{"compound": "SiO2 (amorphous, low density)", "system": "reaction Si-O + HF → Si-F + H-O of one molecule with one Si-O bond, minimum encountered when sampling such bonds", "method": "PBE0-D3(BJ) on r2SCAN+rVV10 geometries", "remark": "barely checked against measurements; the glass is a bond-switching model; probably about 0.2 eV too low, to judge by coupled cluster on molecules; the attacked bond doesn't fully break", "saddle-point energy (isolated molecule + pristine glass taken as zero) [eV]": 0.49}